First-principles data

Formula & Space group & System & Theory & Remark & 50% accumulation frequency of the lattice thermal conductivity [THz] & Cutoff phonon mean free path for 50% accumulation of κ$_{lat}$ [nm] \\
\hline
4H-SiC & P63mc & Ag on Si's site, 4H polytype, hexagonal (h) Si site, neutral, 3 unpaired electrons, 1e20 defects/cm³, 300 K, relaxation-time approximation & r2SCAN + T-matrix and Boltzmann transport & this method missed its lab check; leaves out scattering by the defect's spin or reorientation & 2.6 & 490 \\
cubic boron nitride & F$\bar{4}$3m & fluorine interstitial (F$_{\mathrm{i}}$), BTE-RTA, T = 300 K, q = +1, n$_{def}$ = 1e20 cm⁻³, carrier-phonon scattering not included & r2SCAN + T-matrix and Boltzmann transport & this method missed its lab check on dopants that give free carriers; the defect's scattering is probably a little low & 8.2 & 260 \\
α-aluminium oxide & - & bromine substituting for oxygen (BrO), BTE-RTA, T = 300 K, q = +1, n$_{def}$ = 1e20 cm⁻³, carrier-phonon scattering not included & HSE06 (partly with r2SCAN force constants) + T-matrix and Boltzmann transport & the same calculation in r2SCAN missed its lab check on dopants that give free carriers; the defect's scattering is probably a little low & 4.2 & 46 \\
zinc(II) oxide & - & aluminum substituting for zinc (AlZn), BTE-RTA, T = 300 K, q = +1, n$_{def}$ = 1e20 cm⁻³, carrier-phonon scattering not included & PBEsol (partly with r2SCAN force constants) + T-matrix and Boltzmann transport & the same calculation in r2SCAN missed its lab check on dopants that give free carriers; the defect's scattering is probably a little low & 1.9 & 140 \\